First-principles data

* ZnPtF$_{6}$ (space group R$\bar{3}$, No. 148): r²SCAN-L volume coefficient of the ¹⁹F magnetic shielding 0.78 ppm per %, maximum ¹⁹F shielding span 223 ppm
* LiNbF6 (space group R-3): r²SCAN-L volume coefficient of the ¹⁹F magnetic shielding 0.11 ppm per %, maximum ¹⁹F shielding span 388 ppm